Li5NiTi2 in I4/mmm, tetragonal | r2SCAN+rVV10 | density of states N(E) averaged over approximately E_F ± 0.2 eV: 0.740 states/eV per atom
Sn2CuNiPd4 in Pmmm, orthorhombic, +4.5% shear deformation between [010] and [001] | DFT-PBEsol | density of states N(E) averaged over approximately E_F ± 0.2 eV: 0.402 states/eV per atom | elastic strain energy: 7.306 meV per atom | tangential stress: 3.496 GPa
Pb3Ge2Sn in I-4m2, tetragonal | DFT-HSE06 | density of states N(E) averaged over approximately E_F ± 0.2 eV: 0.182 states/eV per atom
Ir2Rh3Ag in P3m1, +1.5% uniaxial strain along [0001] | DFT-PBEsol | density of states N(E) averaged over approximately E_F ± 0.2 eV: 1.237 states/eV per atom | elastic strain energy: 3.077 meV per atom | uniaxial stress (+ tensile, − compressive): 4.657 GPa
BaSr2ZnSb2O in I4mm | DFT-HSE06 | density of states N(E) averaged over approximately E_F ± 0.2 eV: 0.247 states/eV per atom
BiU2N2 in I4/mmm, tetragonal, +1.6% (001) biaxial strain | DFT (LDA) | density of states N(E) averaged over approximately E_F ± 0.2 eV: 1.918 states/eV per atom | spin polarization near E_F: 97.17 % | maximum local spin moment: 1.193 μ_B
NiAs-type ScTe in P6_3/mmc, hexagonal, +2.25% shear deformation between [1-100] and [11-20] | DFT (LDA) | density of states N(E) averaged over approximately E_F ± 0.2 eV: 0.882 states/eV per atom
PtCoSi4 in P4/mmm, tetragonal | LAK | density of states N(E) averaged over approximately E_F ± 0.2 eV: 0.198 states/eV per atom
NbHfSr2Se6 in P4/mmm, tetragonal | MN15-L | density of states N(E) averaged over approximately E_F ± 0.2 eV: 0.276 states/eV per atom
Pt3TeS3Se2 in P3m1, trigonal | DFT (LDA) | density of states N(E) averaged over approximately E_F ± 0.2 eV: 0.236 states/eV per atom
AlCuAgPt in Pmmm, orthorhombic | WC | density of states N(E) averaged over approximately E_F ± 0.2 eV: 0.377 states/eV per atom | Fermi-surface average of v_F: 6.994 10⁵ m/s
NiBaGe2 in Cmcm, orthorhombic | DFT (LDA) | density of states N(E) averaged over approximately E_F ± 0.2 eV: 0.614 states/eV per atom
ScIr2Cd in Fm-3m | r2SCAN+SOC | density of states N(E) averaged over approximately E_F ± 0.2 eV: 0.493 states/eV per atom
GaCo2Fe in Fm-3m, cubic | BEEF-vdW | density of states N(E) averaged over approximately E_F ± 0.2 eV: 0.285 states/eV per atom | Fermi-surface average of v_F: 5.990 10⁵ m/s | spin polarization near E_F: 49.98 % | maximum local spin moment: 2.775 μ_B
Al2GaNi4Y in R-3m, rhombohedral | DFT-HSE06 | density of states N(E) averaged over approximately E_F ± 0.2 eV: 0.291 states/eV per atom | Hill-averaged shear modulus G_H: 64.56 GPa | VRH Young's modulus: 165.0 GPa | single-crystal elastic constant C11: 236.8 GPa | single-crystal elastic constant C12: 96.57 GPa | single-crystal elastic constant C13: 75.66 GPa
Sr3Al2In4 in C2/m | DFT-r2SCAN | density of states N(E) averaged over approximately E_F ± 0.2 eV: 0.354 states/eV per atom | Hill-averaged shear modulus G_H: 27.11 GPa | VRH Young's modulus: 66.14 GPa | VRH Poisson's ratio: 0.220 | longitudinal sound velocity v_l (polycrystalline): 3.920 km/s | polycrystalline shear wave velocity: 2.349 km/s
Ti3S3Se2Te in P3m1, trigonal, with the lattice vectors of Mo3S3Se2Te | HLE17 | density of states N(E) averaged over approximately E_F ± 0.2 eV: 0.689 states/eV per atom
PdPtNi6 in Fm-3m, cubic | WC | density of states N(E) averaged over approximately E_F ± 0.2 eV: 1.593 states/eV per atom | spin polarization near E_F: -72.47 % | maximum local spin moment: 0.684 μ_B
Co2Pt4AuNi in P4mm | DFT-PBEsol | density of states N(E) averaged over approximately E_F ± 0.2 eV: 1.138 states/eV per atom | spin polarization near E_F: -55.61 % | maximum local spin moment: 1.942 μ_B
Al4Zn3LiCa2 in P-4m2, tetragonal | rVV10+SOC (remark: doubtful) | density of states N(E) averaged over approximately E_F ± 0.2 eV: 0.402 states/eV per atom
AlNiTi6 in Pm-3, cubic | DFT-PBEsol | density of states N(E) averaged over approximately E_F ± 0.2 eV: 1.364 states/eV per atom
Al5Cr in P-62m, hexagonal | DFT-PBEsol | density of states N(E) averaged over approximately E_F ± 0.2 eV: 0.770 states/eV per atom | spin polarization near E_F: -82.56 % | maximum local spin moment: 1.185 μ_B
TaTi6 in I4/mmm | DFT (LDA) | density of states N(E) averaged over approximately E_F ± 0.2 eV: 2.107 states/eV per atom
Cu3AsTe4 in I-42m, tetragonal | rVV10 | density of states N(E) averaged over approximately E_F ± 0.2 eV: 0.390 states/eV per atom
Cu6AgNi in Pmm2, orthorhombic, +1% (010) biaxial strain | DFT-PBEsol | density of states N(E) averaged over approximately E_F ± 0.2 eV: 0.405 states/eV per atom | elastic strain energy: 2.285 meV per atom | average in-plane stress (tensile positive): 2.986 GPa
IrCoSi in P4/nmm | DFT-PBEsol | density of states N(E) averaged over approximately E_F ± 0.2 eV: 1.182 states/eV per atom
AlBaTe2F in P4/mmm, tetragonal, with the lattice vectors of BaScTe2F | DFT (LDA) | density of states N(E) averaged over approximately E_F ± 0.2 eV: 0.247 states/eV per atom
Pt3In in I4/mmm, +2.4% uniaxial strain along [110], other dimensions held | WC | density of states N(E) averaged over approximately E_F ± 0.2 eV: 0.922 states/eV per atom | Fermi-surface average of v_F: 3.233 10⁵ m/s
PdCo2Pt5Ni2 in P2/m, +2% uniaxial strain along [100], other dimensions held | vdW-DF2 | density of states N(E) averaged over approximately E_F ± 0.2 eV: 1.236 states/eV per atom | spin polarization near E_F: -48.22 % | maximum local spin moment: 1.838 μ_B
Y4Al5Zn in Amm2, -0.5% uniaxial strain along [100] | OFR2 | density of states N(E) averaged over approximately E_F ± 0.2 eV: 0.768 states/eV per atom
Y3SiN in Pm-3m, cubic, with the lattice vectors of Y3GeN | PBEsol+SOC | density of states N(E) averaged over approximately E_F ± 0.2 eV: 0.551 states/eV per atom
VMnFeGa in F-43m, +2.4% uniaxial strain along [111] | DFT-PBEsol | density of states N(E) averaged over approximately E_F ± 0.2 eV: 0.699 states/eV per atom | Fermi-surface average of v_F: 1.899 10⁵ m/s | spin polarization near E_F: -82.66 % | maximum local spin moment: 0.833 μ_B | magneto-crystalline anisotropy energy per atom (positive values indicate an easy axis): 0.004 meV per atom | magnetocrystalline anisotropy energy density (positive for an easy axis): 0.056 MJ/m³